formula	system	theory	remark	transition-state Bader charge of the reacting Si atom [e]	transition-state Bader charge of the reacting H atom [e]
methylated amorphous SiO2 (a model of SiOCH), with 2.8 Si-CH3 and 1.4 OH per nm²	reaction OH* + BuPO3H2 → O2P(OH)Bu* + H2O (BuPO3H2 = butylphosphonic acid), 1.45 nm² cell	r2SCAN+rVV10	one patch of a glass that a learned potential made; the slab may have a lower form	3.36	0.66